DFT results

According to DFT-HSE06, a (0001) film of MgFe6Ge4 (about 13 Å thick (on the ordered crystal's own axes)) has a net magnetization of 1.44 Bohr magnetons per atom.
At the DFT-r2SCAN level, monoclinic Ba3Hg2P4 (#12) shows an atomic volume of 27.9 Å^3/atom.
According to r2SCAN+SOC, a neutral nitrogen vacancy (site 3 of 6) in trigonal ordered Ga2.5Al1.5N3As (#156) (vs. pure elements, 48 atoms/cell) has a ΔE_f of 1.35 eV.
According to EV93, the (101) surface of AuGaSe2 (P42/m) (13.2 Å film) has an IP of 5.59 eV.
According to MS1, a neutral silicon vacancy (next to 1 Ge, 4 Si, 3 Ta and 2 Ti) in monoclinic ordered TiTaGe1.5Si2.5 (#5) (vs. pure elements, 24 atoms/cell) (remark: doubtful: it includes the strain energy of another functional's geometry) has a ΔE_f of 1.84 eV.
At the DFT-r2SCAN level, monoclinic Cu12As4PS15 (#8) shows an electronic DOS in a window of about ±0.4 eV centered on the Fermi energy of 0.254 states/eV per atom.
At the DFT-HSE06 level, rhombohedral ordered CdSe0.75Te0.25 (#160) shows a calculated lowest direct band-gap energy E_dir of 0.901 eV.
At the DFT-PBEsol level, the (11-20) facet of trigonal HfV3In2C2 (#156) (film 4.6 angstroms in thickness) shows a work function Φ of 3.93 eV.
According to DFT-HSE06, a neutral calcium vacancy in tetragonal RbKCaH4 (#107) (cell size N_atoms = 35) has a calculated largest gap near E_F of 1.808 eV, a calculated energy separation between the highest filled and lowest empty states of 0.396 eV, a net spin magnetic moment per cell of 2 μB and a maximum local spin moment of 0.315 μB.
At the r2SCAN+rVV10 level, tetragonal Co4PdAl5 (#123) shows an electronic DOS in a window of about ±0.2 eV centered on the Fermi energy of 0.302 states/eV per atom.
At the DFT (LDA) level, a freestanding sheet of triclinic TiS2I2 (#2) (2-layer stack) shows an electron affinity (EA) of 5.29 eV.
According to DFT-r2SCAN, germanium at the aluminum position in cubic Cu3Al (#223) (1 out of 8) has an energy of substitution of 0.59 eV.
At the DFT-PBEsol level, trigonal Fe5Sn (#164) shows an electronic DOS in a window of about ±0.4 eV centered on the Fermi energy of 0.790 states/eV per atom, a spin polarization around the Fermi energy of -20.51 % and a maximum local spin moment of 2.473 μB.
According to DFT-PBEsol, Ge2Si2C (Cm) has an electronic DOS in a window of about ±0.2 eV centered on the Fermi energy of 0.062 states/eV per atom.
According to mBEEF, the (10-10) facet of hexagonal IrAl6Si2 (#189) (film 5.8 angstroms in thickness) has an electronic DOS in a window of about ±0.2 eV centered on the Fermi energy of 0.289 states/eV per atom.
According to DFT-PBEsol, the (100) facet of orthorhombic ordered In0.8Al0.2As0.4Sb0.6 (#44) (film 6.6 angstroms in thickness) has a surface energy σ of 0.53 J m⁻².
At the r2SCAN+SOC level, a neutral calcium vacancy (site 3 of 4) in orthorhombic Ca7Sn2GeN2 (#65) (vs. pure elements, 24 atoms/cell) (remark: doubtful: it includes the strain energy of another functional's geometry) shows a ΔE_f of 3.36 eV.
According to SG4, orthorhombic YSc2Hf3Ir6 (#71) has an atomic volume of 17.1 Å^3/atom.
According to PET-OMat-S (machine-learned potential), the (110) surface of Ti4MnRh3 (P4/mmm) (10.5 Å film) has a surface energy σ of 2.00 J m⁻².
At the EAM (force field) level, rhombohedral Au2Cu3 (#166) shows an atomic volume of 14.8 Å^3/atom.
According to MACE-MPA-0 (machine-learned potential), a neutral barium vacancy (8-fold site) in monoclinic Ba2AlTe4 (#11) (vs. pure elements, 28 atoms/cell) (remark: doubtful: the cells may differ in a second way, such as a distortion that only some of them made, so their differences needn't come from the stated change) has a ΔE_f of 4.37 eV.
At the HSE12s level, trigonal Cs2KI3 (#164) shows an electron effective mass of 0.35 m₀.
At the DFT-HSE06 level, Ca3SiO (Imma) shows a ΔH_f of -1.51 eV/atom.
According to PET-OMAD-S+D3(BJ) (machine-learned potential), Zn5CdBe2S4Te4 (Cm) has a ΔH_f of -0.54 eV/atom.